* Be3Al2F12 (space group R-3c): hybrid DFT (HSE06) calculated E_gap 10.36 eV